DFT results

With PBEsol ΔSCF on r²SCAN+rVV10 geometries, we obtain for a surface In atom (bonded to 4 O, and to N of the adsorbate; 1.1 Å below the adsorbate-free surface's top heavy atom) beside intact adsorbed Zr(NMe2)4 on pristine surface of amorphous InGaZnO₄ (surface coverage 0.86 nm⁻²) (remark: its lab check passed, but had no case like this; one small patch, and a learned potential made the glass; partly dissociated, with a bond stretched by over 18%) a binding energy offset of the indium 3d5/2 photoemission peak from the substrate's own peak of -0.18 eV.